Computed values

Calculations on monoclinic BaMgPO₄F in C2/c, monoclinic with DFT (r2SCAN) yield a static relative permittivity of 21.9.